DFT results

CGe2Si5 (P3m1) by r²SCAN (remark: without LO-TO splitting) → highest Γ-point phonon frequency 636 cm-1
infinite-layer SrCuO2 (P4/mmm), +6.75% shear strain between [110] and [001] by HSE → lowest Γ-point phonon frequency excluding acoustic modes (imaginary reported as negative) 132.2 cm-1